A Mn-on-C substitution in zincblende SiC (charge +1, 2 unpaired electrons, Mn relaxed off the site, like an interstitial beside a vacancy) was studied in r²SCAN, where its distance of the manganese atom from its nominal lattice position equals 1.05 Å. Within r²SCAN, Mn on C's site in C in Fd-3m (charge +1, 2 unpaired electrons) is found to have a distance of the manganese atom from its nominal lattice position of 0.01 Å.